First-principles data

- (111) surface of iridium with 25% of its fcc hollows occupied by oxygen in a 2×2 superstructure, surface Ir atom (bonded to 9 Ir, and to Cl of the adsorbate; 1.2 Å below the adsorbate-free surface's top heavy atom; one of 2 alike) beside intact adsorbed MoCl5, 0.98 nm⁻² coverage: RPBE ΔSCF on r2SCAN+rVV10 geometries (remark: its lab check passed, but had no case like this; may be in another magnetic state; at best metastable, as a reacted form is lower; a bond of the surface opens) BE(Ir 4f7/2) relative to the Fermi edge with single-line experimental calibration 60.44 eV, Ir 4f7/2 binding energy shift relative to the substrate peak -0.37 eV
- tetragonal ZrSiO4 (I41/amd), P_{i}: DD-RSH-CAM (remark: a lower state may be missing; the guest may have taken a host atom's site; a further charge may be stable; this method missed its lab check) most positive thermodynamically stable charge state 5 e
- NbC (Fm-3m), dissolved Pt, rich limits set by the pure elements or spontaneous vacancies, ignoring other compounds: optB86b-vdW on r2SCAN geometries (remark: not checked against measurements; this route is in doubt) equilibrium activation energy for diffusion by the interstitial mechanism, relative to its most stable site (Nb-rich limit) 7.20 eV, equilibrium activation energy for diffusion by the interstitial mechanism, relative to its most stable site (C-rich limit) 7.07 eV
- amorphous In-Ga-Zn oxide (In:Ga:Zn = 3:1:1), O atom (bonded to 1 In, 1 Ga and 1 Zn; 2.43 Å from the defect) at interstitial H (charge -1; as H on metal; nearest metals In at 1.8 Å, In at 2.0 Å, Ga at 3.2 Å, Zn at 3.3 Å and Ga at 3.5 Å): HSE06 on r2SCAN geometries (remark: such values missed their lab check; a learned potential made the glass; usually not the lowest form at this charge) ¹⁷O C_Q 4.39 MHz
- cubic ordered Ga0.25Al0.75P (P-43m), Ru_{Ga}, ordered alloy: r2SCAN with HSE06 band edges (remark: less sure for a partly filled d or f shell; a charge may not be stable) (-/2-) thermodynamic transition level above the valence band edge 2.24 eV, (-/2-) thermodynamic transition level below the conduction band edge 0.07 eV
- aluminum (100) (clean starting surface, added fluorine coverage 12.6 nm⁻²), recoil ejection of Al from the surface, kick along the outward normal to the Al atom, which has 6 Al-F and 2 Al-Al bonds to the surface and lies 1.16 Å below the highest atom, 1.27 nm² cell at 0 K, one trajectory after a recoil of 13.11 eV: r2SCAN molecular dynamics Al height change z(5.74 fs) − z(0) 0.54 Å, Al height change z(12.86 fs) − z(0) 1.06 Å, Al height change z(20.32 fs) − z(0) 1.51 Å, Al height change z(30.25 fs) − z(0) 2.04 Å, Al height change z(40.91 fs) − z(0) 2.58 Å, Al height change z(50.21 fs) − z(0) 3.03 Å
- monoclinic HfO2, Sr_{Hf}–Sn_{Hf} complex, net charge -2 e: r²SCAN (remark: such values missed their lab check) O 1s EB(defective) − EB(pristine) in the initial-state picture for an atom 0.9 Å from the defect centre -0.85 eV, O 1s EB(defective) − EB(pristine) in the initial-state picture for an atom 2.2 Å from the defect centre -0.22 eV, O 1s EB(defective) − EB(pristine) in the initial-state picture for an atom 2.4 Å from the defect centre -0.15 eV, O 1s EB(defective) − EB(pristine) in the initial-state picture for an atom 2.6 Å from the defect centre -0.79 eV, O 1s EB(defective) − EB(pristine) in the initial-state picture for an atom 3.1 Å from the defect centre -0.67 eV, initial-state O 1s core-level binding energy shift relative to pristine bulk for an atom 3.2 Å from the defect center (3rd highest value among 3 inequivalent site types at that distance) -1.08 eV
- interstitial Cl in amorphous In-Ga-Zn oxide (In:Ga:Zn = 2:1:1), at a site where it rests at charge -1 as a chloride ion, with Cl bonded to Zn at 2.42 Å, In at 2.55 Å, Zn at 2.69 Å, Fermi level at the conduction band minimum, against ½Cl2: HSE06 (relaxed in HSE06) (remark: a learned potential made the glass; not checked against measurements; one site in one model) charged-state formation energy (q = -1) -0.97 eV
- sapphire (Al2O3), substitutional vanadium impurity at the aluminum site, spin magnetic moments of 2 and 3 μB in charge states 0 and -1, respectively: r²SCAN (remark: such energies were too low in their lab check) vertical emission energy for radiative capture of an electron by the defect in charge state 0 1.67 eV, vertical defect-to-conduction-band transition energy, initial charge -1 3.91 eV, vertical luminescence energy for valence-band hole capture, initial defect charge -1 3.24 eV, vertical absorption energy for exciting a valence band electron to the defect at charge 0 5.48 eV
- Au at the Σ13 (431)[-111] symmetric tilt grain boundary in bcc Mo, substituting on the most compressed Mo site, one solute atom per 1.01 nm²: r²SCAN (remark: this method missed its lab check) E_seg relative to a substitutional site in bulk Mo (negative if bound) -0.80 eV
- vacant O site near the interface of the Hf0.5Zr0.5O2/SiO2 stack on the (001) face of Si, 0.9 Å on the SiO2 side of interface 2, the first interface of SiO2 with Hf0.5Zr0.5O2, site bonded to 1 Si, 1 Zr: HSE (remark: one site in one model; a metastable level; this method missed its lab check) defect level for the vertical transition from charge +1 to 0, measured from the silicon valence band edge 1.50 eV, Franck-Condon relaxation energy in charge state 0 after the vertical transition from +1 1.49 eV, mass-weighted displacement ΔQ between charge states +1 and 0 7.5 amu^½ Å
- Ir atom inserted into amorphous ZrSiO4, EF = Eg/2 above the VBM: PBEsol on r2SCAN geometries (remark: not checked against measurements; a learned potential made the glass) most stable charge state 1 e
- F-43m InP containing 6.1×10²⁰ cm⁻³ of Hg_In defects (3.12% of In sites), regular array of uncharged dopant atoms, r2SCAN+rVV10-optimized cell of the undoped host, spin-orbit effects omitted: LAK on r2SCAN geometries (remark: not checked against measurements) doping shift ΔEv of the lowest-energy component of the split VB edge -0.553 eV, lowest-sublevel spectral weight of the split valence band edge Ev 8 %, doping shift ΔEv of the second-lowest-energy component of the split VB edge 0.130 eV, weight of the second-lowest split VBM level in the spectral function 91 %
- As dangling-bond defect (two As–Ga back bonds, one As–Al) in the interfacial region of Al2O3 on As-terminated GaAs(001), 1.0 Å into the GaAs from interface 2, the lower As-terminated (001) face of GaAs against Al2O3, total charge 0, reaction: As-H + H2O → As-OH + H2: r2SCAN+rVV10 (remark: one path at one site in one model; more than one step, with one saddle converged; not checked against measurements) barrier for the forward reaction 2.65 eV, activation energy for the reverse reaction, Ea,r 2.88 eV
- monolayer GeSe in the SnS structure, in a form that is relaxed from a start with the two planes slid opposite ways, and the metals close together between the chalcogens, on the polar form's lattice: GGA-PBEsol (remark: not checked against measurements; the gap closes, so it's sensitive to the k-mesh) energy difference ΔE relative to the polar phase 114.22 meV per 4-atom cell
- (111) surface of germanium with every outermost atom terminated by a single hydrogen atom, etch step (*Ge)SiBr3 + H2O(g) → *GeH + SiBr3(OH)(g) (H2O breaking the last Si-Ge back bond), 1.25 nm² surface cell: transition-state theory on HSE06-D3(BJ)//r2SCAN+rVV10 with a ωB97M-V cluster correction (remark: r2SCAN+rVV10 missed its lab check on barriers) log10(r/s⁻¹) for barrier crossing per vacant site from the gas at 1 Torr and 25 °C -26.0, log10(r/s⁻¹) for barrier crossing per vacant site from the gas at 1 Torr and 250 °C -14.1, log10(r/s⁻¹) for barrier crossing per vacant site from the gas at 1 Torr and 600 °C -7.6, log10 of the rate constant in s⁻¹ for reaction from the adsorbed state at 25 °C -20.4, log10 of the rate constant in s⁻¹ for reaction from the adsorbed state at 250 °C -7.5